Y₂HfInN (space group P4/mmm) by r²SCAN -> real part of the dielectric constant at a wavelength of 633 nm 5.5, ε_2 at 633 nm 23
LaMg4Zn (space group P-62m) by r²SCAN -> real part of the dielectric constant at a wavelength of 633 nm -13, ε_2 at 633 nm 21
Ti₄C₂AsSe (space group P6̄m2) by r²SCAN -> real part of the dielectric constant at a wavelength of 633 nm 0.87, ε_2 at 633 nm 16
BaMg₆In₆ (space group Immm) by r²SCAN -> real part of the dielectric constant at a wavelength of 633 nm -18, ε_2 at 633 nm 29
KBi₂Cl₈ (space group Cmmm) by r2SCAN+rVV10 -> real part of the dielectric constant at a wavelength of 633 nm 3.7, ε_2 at 633 nm 0.14
Sc₃Hf₄TiN₈ (space group R3̄m) by r²SCAN -> real part of the dielectric constant at a wavelength of 633 nm -7.2, ε_2 at 633 nm 1.7
La₆ScAg₅ (space group Cmmm) by r²SCAN -> real part of the dielectric constant at a wavelength of 633 nm -5.2, ε_2 at 633 nm 14
MgPt12B4 (space group Im-3) by r²SCAN -> real part of the dielectric constant at a wavelength of 633 nm -4.8, ε_2 at 633 nm 27
SrCuZn (space group C2/m) by r²SCAN -> real part of the dielectric constant at a wavelength of 633 nm -9.2, ε_2 at 633 nm 11
AgSeS (space group R3m) by r²SCAN -> real part of the dielectric constant at a wavelength of 633 nm -0.89, ε_2 at 633 nm 3.6
Sc₅Cu₄In (space group P4/mmm) by r²SCAN -> real part of the dielectric constant at a wavelength of 633 nm -0.37, ε_2 at 633 nm 10
Ba₂Ag₂Au (space group Amm2) by r²SCAN -> real part of the dielectric constant at a wavelength of 633 nm -7.3, ε_2 at 633 nm 10
AgZn₁₄Ga (space group Amm2) by r²SCAN -> real part of the dielectric constant at a wavelength of 633 nm -32, ε_2 at 633 nm 50
AuAs₂ (space group C2/c) by r²SCAN -> real part of the dielectric constant at a wavelength of 633 nm 13, ε_2 at 633 nm 15
Sr2Pt4Si2As (space group I-4m2) by r²SCAN -> real part of the dielectric constant at a wavelength of 633 nm -2.0, ε_2 at 633 nm 16
Nb₃MoIr₄ (space group Pmmm) by r²SCAN -> real part of the dielectric constant at a wavelength of 633 nm 11, ε_2 at 633 nm 26
TaMoFe₄ (space group F4̄3m) by r²SCAN -> real part of the dielectric constant at a wavelength of 633 nm 3.0, ε_2 at 633 nm 32
Pt₂CuSn (space group Pmmn) by r²SCAN -> real part of the dielectric constant at a wavelength of 633 nm -3.9, ε_2 at 633 nm 12
Mo₂AlC (space group R3m) by r²SCAN -> real part of the dielectric constant at a wavelength of 633 nm 2.7, ε_2 at 633 nm 16
LaAuZnGe₂ (space group I4̄m2) by r²SCAN -> real part of the dielectric constant at a wavelength of 633 nm 2.6, ε_2 at 633 nm 21
Ti₂CoP (space group P2₁/m) by r²SCAN -> real part of the dielectric constant at a wavelength of 633 nm 3.9, ε_2 at 633 nm 21
Ca₃ZnAl₄ (space group Pmmn) by r²SCAN -> real part of the dielectric constant at a wavelength of 633 nm -1.6, ε_2 at 633 nm 23
Y3Ru3InGa8 (space group Pm-3m) by r²SCAN -> real part of the dielectric constant at a wavelength of 633 nm 1.8, ε_2 at 633 nm 24
TiCuGa (space group Imma) by r²SCAN -> real part of the dielectric constant at a wavelength of 633 nm -2.2, ε_2 at 633 nm 17
BiRh₂Te₂ (space group P6₃/mmc) by r2SCAN+rVV10 -> real part of the dielectric constant at a wavelength of 633 nm -4.8, ε_2 at 633 nm 20
ScAg₂Ga (space group P6₃/mmc) by r²SCAN -> real part of the dielectric constant at a wavelength of 633 nm 3.5, ε_2 at 633 nm 19
SrPtN (space group P4/mmm) by r²SCAN -> real part of the dielectric constant at a wavelength of 633 nm -1.3, ε_2 at 633 nm 2.4
LaAu₂In₂ (space group P4/nmm) by r²SCAN -> real part of the dielectric constant at a wavelength of 633 nm -8.0, ε_2 at 633 nm 15
Pd₇ZnP₂ (space group I4/mmm) by r²SCAN -> real part of the dielectric constant at a wavelength of 633 nm -7.1, ε_2 at 633 nm 19
rock-salt GeSe (space group Fm-3m) by r²SCAN -> real part of the dielectric constant at a wavelength of 633 nm 20, ε_2 at 633 nm 69
PdCuAu (space group Cmcm) by r²SCAN -> real part of the dielectric constant at a wavelength of 633 nm -7.7, ε_2 at 633 nm 17
Ti3TaW (space group C2/m) by r²SCAN -> real part of the dielectric constant at a wavelength of 633 nm -0.90, ε_2 at 633 nm 19